Simulation summary

missing O atom with 2 F atoms added, near the boundary of amorphous Al2O3 on amorphous InGaZnO4, 2.4 Å into the amorphous InGaZnO4 from interface 1 / r2SCAN (remark: one site in one model; a nearby site is lower; a lower state of another sort isn't counted; a lower structure may be missing; includes a wider rearrangement of the stack; not checked against measurements) / binding energy (positive if bound) relative to 2 separate atoms of interstitial F 6.3 Å into the amorphous InGaZnO4 (Fermi level at the CBM of amorphous InGaZnO4): 2.46 eV